Simulation summary

| crystal | space group | theory | remark | result | lab value |
|---|---|---|---|---|---|
| shandite-type Ni3Sn2S2 | R-3m | r2SCAN+rVV10 | - | magnetic moment 0.00 μB per atom | - |
| zinc(110) slab | Fm-3m, #225 | r²SCAN | - | work function 4.28 eV | Zn (P63/mmc): work function = 4.28 eV (contact potential) |
| MgMn2(PO4)2F2 | P-1, #2 | Boltzmann equation in the hybrid HSE06 | without scattering by spins | ratio of the best direction's lattice thermal conductivity to the worst's at 300 K by the Boltzmann equation in HSE06 2.52; lattice thermal conductivity in its worst direction at 300 K by the Boltzmann equation in HSE06 3.82 W/(m K); mean lattice thermal conductivity in HSE06 at 300 K 6.73 W/(m K) | - |
| W2AlB2(041) slab | Cmmm, #65 | r²SCAN | - | work function 4.65 eV | - |